## AlIn5SbAs5 (Pm)
revTPSS results
remark: doubtful: it includes the strain energy of another functional's geometry
E_f: -0.17 eV per atom

## ordered AlSe₀.₅S₀.₅ (P6₃mc)
PET-MAD-S 1.6+D3(BJ) (machine-learned potential) results
E_f: -0.93 eV per atom